Calculated properties

Within r2SCAN + dilute-defect thermodynamics, Si3W5 (I4/mcm) (0.2 atomic percent excess tungsten) (remark: this method missed its lab check on diffusion in compounds) is found to have an effective Ea of diffusion by the W vacancy mechanism at 300 °C, basal plane, sum of formation and migration energies of 5.21 eV and an effective activation energy of diffusion perpendicular to the c axis at 300 °C, Si interstitial mechanism, formation and migration included of 7.19 eV.